Simulation summary

Calculations on a Ga atom (bonded to 4 O; 2.69 Å from the defect) at an O vacancy (charge 0; the missing O was bonded to 3 Ga; nearest metals Ga at 1.4 Å, Ga at 1.9 Å, Ga at 2.7 Å, Zn at 3.2 Å and Ga at 3.5 Å) in non-crystalline Ga-Zn oxide of metal composition Ga:Zn = 2:1 with r²SCAN (remark: such values missed their lab check; a learned potential made the glass) yield a ⁷¹Ga quadrupole coupling constant (C_Q) of 42.9 MHz and an EFG asymmetry parameter η of 0.35.

With r²SCAN on r²SCAN+rVV10 geometries, we obtain for a C atom (bonded to H, O and 2 C; one of 4 alike) of intact adsorbed Ti(OiPr)4 on bare Ir(111) surface (coverage 0.63 per nm²) a ground-state Bader charge of C of 0.46 e, a Bader charge on C in the core-hole state, including the charge of the hole of -0.57 e, an adsorbate Bader electron gain in the core-hole state (overstates charge transfer) of 0.53 and a range of initial-state C 1s core-level shifts among like atoms (max − min) of 0.32 eV.

Calculations on the reaction SiH2(NEt2)2 → SiH2(NEt2)* + NEt2* (dissociative adsorption) on bare β-Si3N4(0001) (1.50 nm² cell) with HSE06-D3(BJ)//r²SCAN+rVV10 (remark: r2SCAN+rVV10 missed its lab check on barriers; other bonds change too) yield an activation energy of the backward reaction of 4.68 eV.

Calculations on a Hf atom (bonded to 8 O at 2.03 to 2.80 Å; bonded to the added O; 2.1 Å into the amorphous HfO2 from the interface) at interstitial O (charge -2; 2.8 Å into the amorphous HfO2 from the interface) in a stack of amorphous SiO2 with an amorphous HfO2 overlayer with HSE06 ΔSCF (remark: atoms' shifts narrowly missed their lab check; one small model of the interface; includes a wider rearrangement of the stack; atoms move off their sites; the frozen core made Hf's shifts 21% too large in test molecules) yield a Hf 4f binding energy shift relative to the average inside the defect-free amorphous HfO2 of -0.57 eV.

Calculations on substitutional S–V_Rh pair diffusion along the Σ3 (112)[1-10] symmetric tilt grain boundary in CsCl-type RhAl with PBEsol (remark: not checked against measurements) yield an E_segr vs the same defect in bulk RhAl (<0 = bound) of -1.71 eV.

With HSE06 on r²SCAN geometries, we obtain for an O atom (bonded to 3 In; 3.81 Å from the defect) at an O vacancy with one H 4.1 Å away (charge +1; as H on metal; the missing O was bonded to 4 In; the metals nearest to the vacant site are In at 2.2 Å, In at 2.3 Å, In at 2.5 Å, In at 2.7 Å and Zn at 2.9 Å) in amorphous In-Zn oxide (In:Zn = 5:1) (remark: such values missed their lab check; a learned potential made the glass) an electric quadrupole coupling constant C_Q of the O-17 nucleus of 5.74 MHz.

With r²SCAN+rVV10, we obtain for the etch step *OH + *OH → *O + H2O(g) (H2O forming from OH and a neighbouring OH; once the site has reacted with 2 HF) on pristine amorphous Al2O3 (at a site with one O that starts bonded to H at 0.97, Al at 1.86 and Al at 1.87 Å, whose 0.97 Å bond breaks, 1.11 nm² cell) (remark: one patch of a glass that a learned potential made; the initial surface may have a lower form) a ΔZPE‡ of 0.00 eV and a zero-point correction to the reaction energy to the separated products of -0.09 eV.

With HSE06, we obtain for a Ta–O defect pair (Ta_Zr–O_i) in m-ZrO2 (charge 0, spin 1/2, about C1 symmetry, nucleus: Ta with 7 O at 1.94 to 2.31 Å, part of the defect, 3.73 Å from the atom with the most spin) (remark: this charge is never the stable one) a spin-up minus spin-down electron count in the atom's Voronoi cell of -0.001 electrons and a d-orbital spin population in the atom's PAW sphere of -0.001 electrons.